Calculated properties

Calculations on Co_2 on hydroxylated monoclinic HfO2(-111), terminal OH density 2.3 nm⁻², bridging OH density 2.3 nm⁻² (lowest-energy isomer identified, without surface reaction) with HSE06+D3(BJ)//r2SCAN+rVV10 (remark: the same calculation in r2SCAN+rVV10 missed its lab check) yield an energy per atom to break the cluster up completely into isolated adatoms on the surface of 0.72 eV, an energy to remove one atom from the cluster as an isolated adatom of 1.44 eV and a binding energy per atom relative to free atoms (positive = bound) of 2.04 eV.
With RPBE, we obtain for Mg_6/W2N(001), tetragonal β-Mo2N prototype, unterminated (lowest-energy isomer identified, without surface reaction) (remark: the same calculation in r2SCAN+rVV10 missed its lab check; a larger cell may hold a lower, longer shape; the surface is metastable, as it has a lower form) an energy per atom to break the cluster up completely into isolated adatoms on the surface of 0.30 eV, an energy to remove one atom from the cluster as an isolated adatom of 0.29 eV, a formation energy per metal atom (reference: bulk metal) of -0.40 eV, a binding energy per atom relative to free atoms (positive = bound) of 1.74 eV, a fragmentation energy into adsorbed clusters of 4 and 2 atoms of 0.34 eV and a fragmentation energy into adsorbed clusters of 3 and 3 atoms of 0.53 eV.
Calculations on Nb6 cluster adsorbed on clean alpha-Al2O3(0001) (lowest-energy isomer identified, without surface reaction) with HSE06+D3(BJ)//r2SCAN+rVV10 (remark: the same calculation in r2SCAN+rVV10 missed its lab check) yield an energy per atom to break the cluster up completely into isolated adatoms on the surface of 1.65 eV, a binding energy per atom relative to free atoms (positive = bound) of 4.85 eV and a fragmentation energy into adsorbed clusters of 4 and 2 atoms of 2.61 eV.
With GGA-PBEsol, we obtain for Ta 2-atom cluster supported on TiN(111) with a complete F layer occupying the next layer of N sites (energetically lowest form found, including reactive binding to the surface) (remark: the same calculation in r2SCAN+rVV10 missed its lab check; it reacts with the surface, and a lower structure may well be missing; an idealized termination) an energy per atom to break the cluster up completely into isolated adatoms on the surface of 1.19 eV, a formation energy per metal atom (reference: bulk metal) of 3.06 eV and a binding energy per atom relative to free atoms (positive = bound) of 5.87 eV.
With GGA-PBEsol, we obtain for a 3-atom Ti cluster on the bare AlN(10-10) surface (lowest-energy isomer identified, without surface reaction) (remark: the same calculation in r2SCAN+rVV10 missed its lab check; the intact adatom is only metastable; its magnetic state differs between methods; the flat form isn't level) an energy per atom to break the cluster up completely into isolated adatoms on the surface of 0.48 eV.
Calculations on a 4-atom Au cluster on the bare RuAl(110) surface (lowest-energy isomer identified, without surface reaction) with RPBE (remark: the same calculation in r2SCAN+rVV10 missed its lab check; a larger cell may hold a lower, longer shape) yield an energy per atom to break the cluster up completely into isolated adatoms on the surface of 0.07 eV, an energy to remove one atom from the cluster as an isolated adatom of 0.09 eV, a formation energy per metal atom (reference: bulk metal) of -0.30 eV, a binding energy per atom relative to free atoms (positive = bound) of 2.75 eV and a fragmentation energy into adsorbed clusters of 2 and 2 atoms of 0.17 eV.
With r2SCAN+rVV10, we obtain for a 3-atom Mg cluster on the bare ZrN(100) surface (lowest-energy isomer identified, without surface reaction) (remark: this method missed its lab check; the program warned about an electronic state) an energy per atom to break the cluster up completely into isolated adatoms on the surface of 0.31 eV, an energy to remove one atom from the cluster as an isolated adatom of 0.48 eV, a formation energy per metal atom (reference: bulk metal) of 0.23 eV and a binding energy per atom relative to free atoms (positive = bound) of 1.59 eV.
With GGA-PBEsol, we obtain for 2-atom Re nucleus on a Cu(111) substrate (lowest-energy isomer identified, without surface reaction) (remark: the same calculation in r2SCAN+rVV10 missed its lab check) an energy per atom to break the cluster up completely into isolated adatoms on the surface of 1.75 eV, an energy to remove one atom from the cluster as an isolated adatom of 3.50 eV, a formation energy per metal atom (reference: bulk metal) of 3.71 eV and a binding energy per atom relative to free atoms (positive = bound) of 5.07 eV.
Calculations on a supported cluster of 6 tungsten atoms on bare β-Si3N4(0001) (lowest-energy isomer identified, without surface reaction) with HSE06+D3(BJ)//r2SCAN+rVV10 (remark: the same calculation in r2SCAN+rVV10 missed its lab check; the intact adatom is only metastable; rests on an intact structure that is metastable against reacting with the surface; the program warned about an electronic state; the surface is metastable, as it has a lower form) yield an energy per atom to break the cluster up completely into isolated adatoms on the surface of -0.34 eV.
Calculations on a 3-atom Fe cluster on Ti(0001) (lowest form found, unreacted with the surface) with GGA-PBEsol (remark: the same calculation in r2SCAN+rVV10 missed its lab check; includes a change of the slab's own moment; rests on an intact structure that is metastable against reacting with the surface; the program warned about an electronic state; the slab's magnetism may be an artefact; its magnetic state differs between methods) yield an energy per atom to break the cluster up completely into isolated adatoms on the surface of 0.00 eV and an energy to remove one atom from the cluster as an isolated adatom of 0.09 eV.
Calculations on a 2-atom Ni cluster on bare CoSi2(111), ending in a Si-Co-Si trilayer (lowest-energy isomer identified, without surface reaction) with r2SCAN+rVV10 (remark: this method missed its lab check) yield an energy per atom to break the cluster up completely into isolated adatoms on the surface of -0.89 eV, an energy to remove one atom from the cluster as an isolated adatom of -1.79 eV, a formation energy per metal atom (reference: bulk metal) of 0.00 eV and a binding energy per atom relative to free atoms (positive = bound) of 4.85 eV.
With RPBE, we obtain for 5-atom Bi nucleus on an Ag(111) substrate (lowest-energy isomer identified, without surface reaction) (remark: the same calculation in r2SCAN+rVV10 missed its lab check) an energy per atom to break the cluster up completely into isolated adatoms on the surface of 0.41 eV, an energy to remove one atom from the cluster as an isolated adatom of 0.33 eV, a binding energy per atom relative to free atoms (positive = bound) of 2.28 eV and a fragmentation energy into adsorbed clusters of 3 and 2 atoms of 0.32 eV.
Calculations on a 3-atom Mo cluster on bare GaN(10-10) (lowest form found, unreacted with the surface) with r2SCAN+rVV10 (remark: this method missed its lab check; the intact adatom is only metastable; rests on an intact structure that is metastable against reacting with the surface) yield an energy per atom to break the cluster up completely into isolated adatoms on the surface of 1.00 eV and an energy to remove one atom from the cluster as an isolated adatom of 1.07 eV.
With GGA-PBEsol, we obtain for a 2-atom Fe cluster on monolayer h-BN (lowest form found, unreacted with the surface) (remark: the same calculation in r2SCAN+rVV10 missed its lab check) an energy per atom to break the cluster up completely into isolated adatoms on the surface of 1.32 eV, an energy to remove one atom from the cluster as an isolated adatom of 2.63 eV, a formation energy per metal atom (reference: bulk metal) of 3.77 eV and a binding energy per atom relative to free atoms (positive = bound) of 1.88 eV.
Calculations on a 2-atom Ni cluster on the bare RuO2(110) surface (lowest-energy isomer identified, without surface reaction) with r2SCAN+rVV10 (remark: this method missed its lab check; rests on an intact structure that is metastable against reacting with the surface; the slab's magnetism may be an artefact) yield an energy per atom to break the cluster up completely into isolated adatoms on the surface of 0.38 eV, an energy to remove one atom from the cluster as an isolated adatom of 0.76 eV, a formation energy per metal atom (reference: bulk metal) of 1.10 eV and a binding energy per atom relative to free atoms (positive = bound) of 3.75 eV.
With HSE06+D3(BJ)//r2SCAN+rVV10, we obtain for 6-atom iron nucleus on α-cristobalite SiO2(101) bearing 4.9 single (non-geminal) silanols per nm² (lowest-energy isomer identified, without surface reaction) (remark: the same calculation in r2SCAN+rVV10 missed its lab check; may include a change of the surface itself; rests on an intact structure that is metastable against reacting with the surface) an energy per atom to break the cluster up completely into isolated adatoms on the surface of 1.21 eV, a binding energy per atom relative to free atoms (positive = bound) of 1.79 eV and a fragmentation energy into adsorbed clusters of 4 and 2 atoms of 3.50 eV.
With r2SCAN+rVV10, we obtain for a 3-atom Ni cluster on the bare InP(110) surface (energetically lowest form found, including reactive binding to the surface) (remark: this method missed its lab check; an atom lies within the surface; it reacts with the surface, and a lower structure may well be missing) an energy per atom to break the cluster up completely into isolated adatoms on the surface of 0.52 eV.
With RPBE, we obtain for a 5-atom Pd cluster on bare NiAl(110) (lowest form found, unreacted with the surface) (remark: the same calculation in r2SCAN+rVV10 missed its lab check) an energy per atom to break the cluster up completely into isolated adatoms on the surface of 0.10 eV, a binding energy per atom relative to free atoms (positive = bound) of 3.29 eV and a fragmentation energy into adsorbed clusters of 3 and 2 atoms of 0.24 eV.
Calculations on 6-atom Mg nucleus on a Pt(111) substrate (lowest-energy isomer identified, without surface reaction) with r2SCAN+rVV10 (remark: this method missed its lab check; a larger cell may hold a lower, longer shape; the program warned about an electronic state) yield an energy per atom to break the cluster up completely into isolated adatoms on the surface of -0.31 eV, an energy to remove one atom from the cluster as an isolated adatom of -0.46 eV, a formation energy per metal atom (reference: bulk metal) of -1.38 eV, a binding energy per atom relative to free atoms (positive = bound) of 3.20 eV, a fragmentation energy into adsorbed clusters of 4 and 2 atoms of -0.59 eV and a fragmentation energy into adsorbed clusters of 3 and 3 atoms of -0.76 eV.
With r2SCAN+rVV10, we obtain for 3-atom Mn cluster on the clean buckled-dimer Si(100)-p(2×2) surface (lowest-energy isomer identified, without surface reaction) (remark: this method missed its lab check; an atom lies within the surface; the intact adatom is only metastable; the flat form isn't level) an energy per atom to break the cluster up completely into isolated adatoms on the surface of 0.14 eV.
Calculations on Ta_3 cluster supported on a WS2 monolayer (lowest-energy isomer identified, without surface reaction) with GGA-PBEsol (remark: the same calculation in r2SCAN+rVV10 missed its lab check; the intact adatom is only metastable; rests on an intact structure that is metastable against reacting with the surface) yield an energy per atom to break the cluster up completely into isolated adatoms on the surface of 2.67 eV.
With r2SCAN+rVV10, we obtain for Bi_5 cluster supported on a MoTe2 monolayer (lowest-energy isomer identified, without surface reaction) (remark: this method missed its lab check) an energy per atom to break the cluster up completely into isolated adatoms on the surface of 1.66 eV, an energy to remove one atom from the cluster as an isolated adatom of 1.27 eV, a binding energy per atom relative to free atoms (positive = bound) of 2.03 eV and a fragmentation energy into adsorbed clusters of 3 and 2 atoms of 2.29 eV.
With rev-vdW-DF2, we obtain for a 2-atom Zn cluster on a free monolayer of MoS2, with one top S in 16 missing (lowest form found, unreacted with the surface) (remark: the same calculation in r2SCAN+rVV10 missed its lab check; each separated part has a vacancy of its own; a cluster changed between flat and heaped in this method; the flat form isn't level) an energy per atom to break the cluster up completely into isolated adatoms on the surface of 0.13 eV and an energy to remove one atom from the cluster as an isolated adatom of 0.27 eV.
With RPBE, we obtain for 6-atom Fe nucleus on a Mo(110) substrate (lowest-energy isomer identified, without surface reaction) (remark: the same calculation in r2SCAN+rVV10 missed its lab check) an energy per atom to break the cluster up completely into isolated adatoms on the surface of 0.30 eV, an energy to remove one atom from the cluster as an isolated adatom of 0.48 eV, a formation energy per metal atom (reference: bulk metal) of 0.20 eV, a binding energy per atom relative to free atoms (positive = bound) of 4.07 eV, a fragmentation energy into adsorbed clusters of 4 and 2 atoms of 0.51 eV and a fragmentation energy into adsorbed clusters of 3 and 3 atoms of 0.65 eV.
Calculations on a 6-atom Re cluster on the bare MgO(100) surface (lowest-energy isomer identified, without surface reaction) with rev-vdW-DF2 (remark: the same calculation in r2SCAN+rVV10 missed its lab check) yield an energy per atom to break the cluster up completely into isolated adatoms on the surface of 4.10 eV, an energy to remove one atom from the cluster as an isolated adatom of 6.59 eV, a formation energy per metal atom (reference: bulk metal) of 3.03 eV, a binding energy per atom relative to free atoms (positive = bound) of 5.05 eV, a fragmentation energy into adsorbed clusters of 4 and 2 atoms of 7.30 eV and a fragmentation energy into adsorbed clusters of 3 and 3 atoms of 8.43 eV.
With HSE06+D3(BJ)//r2SCAN+rVV10, we obtain for a supported Mo_4 cluster on bare m-ZrO2(-111) (lowest-energy isomer identified, without surface reaction) (remark: the same calculation in r2SCAN+rVV10 missed its lab check; rests on an intact structure that is metastable against reacting with the surface; the program warned about an electronic state) an energy per atom to break the cluster up completely into isolated adatoms on the surface of 2.06 eV.
With r2SCAN+rVV10, we obtain for Rh_3 cluster on the bare TiSi2(001) surface of the C54 phase (energetically lowest form found, including reactive binding to the surface) (remark: this method missed its lab check; may include a change of the surface itself; it reacts with the surface, and a lower structure may well be missing; the thin slab distorts; the surface is metastable, as it has a lower form) an energy per atom to break the cluster up completely into isolated adatoms on the surface of 0.11 eV, a formation energy per metal atom (reference: bulk metal) of -2.06 eV and a binding energy per atom relative to free atoms (positive = bound) of 7.84 eV.
With GGA-PBEsol, we obtain for an adsorbed Sn6 cluster on the basal plane of monolayer 1T-HfS2 (lowest-energy isomer identified, without surface reaction) (remark: the same calculation in r2SCAN+rVV10 missed its lab check) an energy per atom to break the cluster up completely into isolated adatoms on the surface of 0.30 eV, an energy to remove one atom from the cluster as an isolated adatom of 0.82 eV, a fragmentation energy into adsorbed clusters of 4 and 2 atoms of 1.14 eV and a fragmentation energy into adsorbed clusters of 3 and 3 atoms of 1.70 eV.
With r2SCAN+rVV10, we obtain for a 3-atom Ir cluster on Ge(100)-(2×1):H with one H on each dimer atom (energetically lowest form found, including reactive binding to the surface) (remark: this method missed its lab check; it reacts with the surface, and a lower structure may well be missing) an energy per atom to break the cluster up completely into isolated adatoms on the surface of 0.80 eV and a formation energy per metal atom (reference: bulk metal) of 1.13 eV.
Calculations on Pd_n (n = 5) on bare rutile-phase TiO2(110) (lowest-energy isomer identified, without surface reaction) with rev-vdW-DF2 (remark: the same calculation in r2SCAN+rVV10 missed its lab check; depends on the slab's thickness) yield an energy per atom to break the cluster up completely into isolated adatoms on the surface of 0.99 eV, an energy to remove one atom from the cluster as an isolated adatom of 1.62 eV, a formation energy per metal atom (reference: bulk metal) of 1.36 eV, a binding energy per atom relative to free atoms (positive = bound) of 2.66 eV and a fragmentation energy into adsorbed clusters of 3 and 2 atoms of 2.45 eV.
Calculations on a 4-atom rhenium nucleus on the graphene surface (lowest-energy isomer identified, without surface reaction) with GGA-PBEsol (remark: the same calculation in r2SCAN+rVV10 missed its lab check) yield an energy per atom to break the cluster up completely into isolated adatoms on the surface of 3.80 eV and an energy to remove one atom from the cluster as an isolated adatom of 5.42 eV.
Calculations on a 2-atom Sb cluster on 4H-SiC(0001), with one H on each top Si atom (lowest form found, unreacted with the surface) with HSE06+D3(BJ)//r2SCAN+rVV10 (remark: the same calculation in r2SCAN+rVV10 missed its lab check; rests on an intact structure that is metastable against reacting with the surface) yield an energy per atom to break the cluster up completely into isolated adatoms on the surface of 1.34 eV and an energy to remove one atom from the cluster as an isolated adatom of 2.68 eV.